DFT results

compound & symmetry & system & functional & remark & result & experiment \\
\hline
ordered In$_{0.25}$Ga$_{0.75}$P$_{0.5}$Sb$_{0.5}$ & R3m & strained +1.5% in shear between [11$\bar{2}$0] and [1$\bar{1}$00] & GGA-PBEsol & without LO-TO splitting & highest phonon wavenumber at q = 0 (without LO–TO splitting) 351 1/cm & - \\
cinnabar (mercury sulfide) & P3$_{2}$21 & +1.5% strain applied along the [0001] axis & r2SCAN+D3(BJ) & - & cell length a 4.164 angstrom; lattice parameter c 9.699 angstrom; ρ 7.959 g/cc; average distance from each atom to its closest neighbor 2.388 angstrom; minimum distance from Hg to its nearest neighbors 2.388 angstrom; largest Hg–ligand distance in the first coordination shell 2.388 angstrom & unstrained HgS (cinnabar, P3121): a = 4.149, c = 9.495 Å (298 K, X-ray diffraction), density 8.1 g/cm³ \\